We ran r2SCAN on an O atom (bonded to 2 In and 2 Zn; 3.61 Å from the defect) at interstitial H (charge -1; as a hydroxyl; nearest metals Ga at 2.5 Å, In at 2.7 Å, Zn at 3.0 Å, In at 3.4 Å and In at 3.5 Å) in a-InGaZnO4 model prepared by cooling at 270 K/ps (remark: not checked against measurements; a learned potential made the glass; it may ionize in a larger cell; metals trap two of the electrons, and in HSE06 such forms are almost never as stable as charge +1; without the cell's charged background, about 0.2 eV higher per unit of positive charge; with the core hole its sign may differ) and found that its O 1s binding energy shift in the initial-state approximation, relative to the O mean in the pristine film is -0.52 eV and its change in the atom's initial-state O 1s binding energy on introducing the defect is 0.01 eV.